Task: estimate the PBE result for the (001) facet of Y5Ru2 (C2/c) (t_film = 7.1 Å).
Answer: density of states within about 0.2 eV of the Fermi level 0.827 states/eV per atom

Task: estimate the revPBE result for a (11-20) film of Si3C (about 8 Å thick).
Answer: work function 4.51 eV